Simulation summary

When tetragonal copper aluminum oxide (P4mm, No. 99) (on the lattice of CuGaO2) is calculated with DFT (LDA), the DOS near EF (about ±0.2 eV) is 0.315 states/eV per atom and the average vF is 5.066 10⁵ m/s.

We ran DFT-r2SCAN on monoclinic Nb2V2WMo (C2/m, No. 12) and found that its DOS near EF (about ±0.2 eV) is 0.458 states/eV per atom.

When CaPdOS (Pmmm) (on the lattice of CaCuOS) is calculated with DFT-PBE, the DOS near EF (about ±0.2 eV) is 0.520 states/eV per atom and the average vF is 2.997 10⁵ m/s.

When monoclinic RuIr4Co3 (P2, No. 3) (+6.75% shear strain between [001] and [010]) is calculated with LAK, the DOS near EF (about ±0.2 eV) is 0.789 states/eV per atom, the spin polarisation of the electronic states near the Fermi level is -29.65 % and the maximum spin magnetic moment on a single atom is 2.313 Bohr magnetons.

We ran PBE+D3(BJ) on trigonal TaWS2Se2 (P3m1, No. 156) and found that its DOS near EF (about ±0.2 eV) is 0.432 states/eV per atom.

When MnBO3 (R-3c) is calculated with DFT-r2SCAN, the DOS near EF (about ±0.2 eV) is 0.224 states/eV per atom, the spin polarisation of the electronic states near the Fermi level is 100 % and the maximum spin magnetic moment on a single atom is 3.859 Bohr magnetons.

When orthorhombic Cu6AlGe (Pmm2, No. 25) is calculated with DFT-r2SCAN, the DOS near EF (about ±0.2 eV) is 0.269 states/eV per atom.

When cubic Na3MoI6 (Fm-3m, No. 225) (at 15 GPa) is calculated with DFT-PBEsol, the DOS near EF (about ±0.2 eV) is 0.600 states/eV per atom.